DFT results

Calculations on Ba2CaMg16 in R3m with r²SCAN yield a ΔE_f of -0.07 eV/atom.